Calculations on RaGdAgTe<sub>3</sub> (No. 63) with r2SCAN+rVV10 yield a sizes of spin moments (with spin-orbit coupling, Gd) of 6.99 μB.
With r2SCAN, we obtain for La<sub>2</sub>GaSn (No. 11) a sizes of spin moments (with spin-orbit coupling, La) of 0.17 μB and a net spin moment (with spin-orbit coupling) of 0.97 μB per formula unit.
With r2SCAN, we obtain for Mn<sub>4</sub>ZnSnC<sub>2</sub> (No. 187) a sizes of spin moments (with spin-orbit coupling, Mn) of 2.61 μB and a sizes of spin moments (with spin-orbit coupling, C) of 0.31 μB.
Calculations on Na2NpSe3 (C2/m) with r2SCAN+rVV10 yield a sizes of spin moments (with spin-orbit coupling, Np) of 2.87 μB.
Calculations on Tl2TcClF5 (I4mm) with r2SCAN yield a sizes of spin moments (with spin-orbit coupling, Tc) of 1.68 μB.
Calculations on Li<sub>4</sub>ScOsO<sub>6</sub> (No. 5) with r2SCAN yield a sizes of spin moments (with spin-orbit coupling, Os) of 1.33 μB.
With r2SCAN, we obtain for KYbP2O7·2H2O (P21/c) a sizes of spin moments (with spin-orbit coupling, Yb) of 0.88 μB and a net spin moment (with spin-orbit coupling) of 0.92 μB per formula unit.
Calculations on CrSnSe<sub>2</sub> (No. 11) with r2SCAN+rVV10 yield a sizes of spin moments (with spin-orbit coupling, Cr) of 2.75 μB.
Calculations on Ce<sub>3</sub>UO<sub>8</sub> (No. 166) with r2SCAN+U yield a sizes of spin moments (with spin-orbit coupling, U) of 0.80 μB and a net spin moment (with spin-orbit coupling) of 1.88 μB per formula unit.
Calculations on Cd<sub>2</sub>MnNpO<sub>6</sub> (No. 148) with r2SCAN+U yield a sizes of spin moments (with spin-orbit coupling, Mn) of 4.11 μB, a sizes of spin moments (with spin-orbit coupling, Np) of 1.23 μB and a net spin moment (with spin-orbit coupling) of 5.93 μB per formula unit.
Calculations on Cm<sub>2</sub>GeMoO<sub>8</sub> (No. 82) with r2SCAN yield a sizes of spin moments (with spin-orbit coupling, Cm) of 6.30 μB.
Calculations on Rb<sub>2</sub>LiU<sub>2</sub>S<sub>6</sub> (No. 12) with r2SCAN+rVV10 yield a sizes of spin moments (with spin-orbit coupling, U) of 1.42 μB and a net spin moment (with spin-orbit coupling) of 2.78 μB per formula unit.
With r2SCAN, we obtain for Fe<sub>5</sub>Pt<sub>6</sub>Al (No. 65) a sizes of spin moments (with spin-orbit coupling, Fe) of 3.25 μB, a sizes of spin moments (with spin-orbit coupling, Pt) of 0.32 μB and a net spin moment (with spin-orbit coupling) of 17.47 μB per formula unit.
With r2SCAN, we obtain for TlNp<sub>2</sub>F<sub>8</sub> (No. 12) a sizes of spin moments (with spin-orbit coupling, Np) of 2.93 μB and a net spin moment (with spin-orbit coupling) of 6.74 μB per formula unit.
Calculations on Y6PtO12 (R-3) with r2SCAN yield a sizes of spin moments (with spin-orbit coupling, Pt) of 0.38 μB and a net spin moment (with spin-orbit coupling) of 1.30 μB per formula unit.
Calculations on CoRh<sub>5</sub>Ir<sub>4</sub> (No. 123) with r2SCAN yield a sizes of spin moments (with spin-orbit coupling, Co) of 2.20 μB.
With r2SCAN, we obtain for CrIr<sub>2</sub>Pd (No. 166) a sizes of spin moments (with spin-orbit coupling, Cr) of 2.34 μB.
Calculations on SrCuHg2F8 (P-1) with r2SCAN yield a sizes of spin moments (with spin-orbit coupling, Cu) of 0.75 μB and a net spin moment (with spin-orbit coupling) of 1.00 μB per formula unit.
Calculations on Y<sub>5</sub>Ge<sub>2</sub>Sb (No. 140) with r2SCAN yield a sizes of spin moments (with spin-orbit coupling, Y) of 0.16 μB and a net spin moment (with spin-orbit coupling) of 1.98 μB per formula unit.
With r2SCAN+U, we obtain for Sr2Mn2CmO7 (I4mm) a sizes of spin moments (with spin-orbit coupling, Mn) of 3.07 μB, a sizes of spin moments (with spin-orbit coupling, Cm) of 6.17 μB and a net spin moment (with spin-orbit coupling) of 0.17 μB per formula unit.
With r2SCAN, we obtain for Ir<sub>2</sub>CoGa (No. 123) a sizes of spin moments (with spin-orbit coupling, Ir) of 0.43 μB, a sizes of spin moments (with spin-orbit coupling, Co) of 2.24 μB and a net spin moment (with spin-orbit coupling) of 3.04 μB per formula unit.
With r2SCAN, we obtain for CaAg<sub>2</sub>NpS<sub>4</sub> (No. 119) a sizes of spin moments (with spin-orbit coupling, Np) of 2.82 μB and a net spin moment (with spin-orbit coupling) of 2.88 μB per formula unit.
Calculations on Pa<sub>2</sub>PuO<sub>6</sub> (No. 164) with r2SCAN yield a sizes of spin moments (with spin-orbit coupling, Pa) of 0.32 μB, a sizes of spin moments (with spin-orbit coupling, Pu) of 4.25 μB and a net spin moment (with spin-orbit coupling) of 5.67 μB per formula unit.
Calculations on K<sub>3</sub>AcPu<sub>2</sub>S<sub>6</sub> (No. 12) with r2SCAN+rVV10 yield a sizes of spin moments (with spin-orbit coupling, Pu) of 4.58 μB and a net spin moment (with spin-orbit coupling) of 9.71 μB per formula unit.